First-principles data

rev-vdW-DF2 gives the reaction TaCp(CO)2* → Ta(CO)2* + (Cp)* on Si-terminated TaSi2(10-12) (remark: the surface itself rearranges; DFT didn't follow the whole path) a Ta-C bond length in the transition state (breaking bond) of 2.55 Å, a ν‡ (magnitude of the imaginary frequency, fixed slab) of 94 1/cm, a q_Bader(ads) at the TS of -1.76 e and a zero-point energy correction to the forward activation energy of -0.09 eV.
rev-vdW-DF2 predicts that the reaction Ta(CH3CH(CH2)CH3)Br4* + H* → TaBr4* + CH3CH(CH3)CH3* on Al-terminated Al3Ta(110) has a Ta-C bond length in the transition state (breaking bond) of 2.52 Å, a forming C-H bond distance at the TS of 1.47 Å, a ν‡ (magnitude of the imaginary frequency, fixed slab) of 619 1/cm, a q_Bader(ads) at the TS of -1.67 e and a zero-point energy correction to the forward activation energy of -0.01 eV.
rev-vdW-DF2 predicts that bond scission in Ta(CH3)3Cl* to give Ta(CH3)2Cl* and CH3* on the N-terminated ε-TaN(10-11) slab has a Ta-C bond length in the transition state (breaking bond) of 3.47 Å, a ν‡ (magnitude of the imaginary frequency, fixed slab) of 131 1/cm, a q_Bader(ads) at the TS of -0.29 e and a zero-point energy correction to the forward activation energy of -0.04 eV.